formula, space group, functional, result
TaNbCo6, P-6m2, DFT-PBE, N(E) within ~0.2 eV of EF 0.903 states/eV per atom
tetragonal NiFe2Co, P4mm, DFT (LDA), N(E) within ~0.2 eV of EF 1.080 states/eV per atom; average vF 2.605 10⁵ m/s; spin polarisation in the vicinity of the Fermi level -57.37 %; largest on-site spin moment 2.480 μB